Simulation summary

## CLi2Sr2Te (space group Pmn21)
PET-OMat-S (machine-learned potential) results
volume: 23.3 Å³/atom

## InScN2 (space group Cm), (010) surface, 3.5 Å film
r²SCAN+D3(BJ)-ATM results
remark: doubtful: it includes the strain energy of another functional's geometry
surface energy: 1.56 J/m2